Computed values

HSE06+D3 gives C10H8N2S2 in P21/c (at 1 GPa) a longest S–neighbour distance in the first coordination sphere of 1.737 angstrom and a ΔV/V0 of -7.257 %.

r²SCAN gives LiS8 (lithium sulfide) in Cm (at 3 GPa) a longest S–neighbour distance in the first coordination sphere of 1.896 angstrom and a ΔV/V0 of -10.62 %.

HSE06+D3 gives Se2S in P1 (-1.2% biaxial strain in the (001) plane) a longest S–neighbour distance in the first coordination sphere of 2.189 angstrom and an out-of-plane strain normal to (001) of 0.742 %.

r²SCAN gives PbCdSn4S6 (lead cadmium tin sulfide) in P2/m (at 6 GPa) a longest S–neighbour distance in the first coordination sphere of 2.913 angstrom and a ΔV/V0 of -8.251 %.

GGA-PBEsol predicts that FeRh2S4 (iron rhodium sulfide) in P-1 (-1% uniaxial deformation along [001]) has a longest S–neighbour distance in the first coordination sphere of 2.484 angstrom and an average transverse strain of 0.205 %.

r²SCAN gives Pb6STe5 in C2/m ((010) biaxial strain, ε = +1%) a longest S–neighbour distance in the first coordination sphere of 3.100 angstrom and an out-of-plane strain normal to (010) of -0.701 %.

r²SCAN predicts that Zn2Sn4S3Se3 in C2/m (at 6 GPa) has a longest S–neighbour distance in the first coordination sphere of 2.845 angstrom and a ΔV/V0 of -9.696 %.

rVV10 gives Ti2ZrMoS8 in P2/m (-2.25% uniaxial strain along [100]) a longest S–neighbour distance in the first coordination sphere of 2.540 angstrom and an average transverse strain of 0.448 %.

HSE06+D3 predicts that C3H5NS2 in P-1 has a longest S–neighbour distance in the first coordination sphere of 1.806 angstrom.

HSE gives BaSrHfS4 (barium strontium hafnium sulfide) in Cmmm ((001) biaxial strain, ε = +1%) a longest S–neighbour distance in the first coordination sphere of 2.582 angstrom and an out-of-plane strain normal to (001) of -0.829 %.

GGA-PBEsol gives Cu2CoSnS4 (copper cobalt tin sulfide) in Fmm2 a longest S–neighbour distance in the first coordination sphere of 2.477 angstrom.

HSE06+D3 predicts that Ga2In2SSe3 in Pm ((001) biaxial strain, ε = -1.2%) has a longest S–neighbour distance in the first coordination sphere of 2.542 angstrom.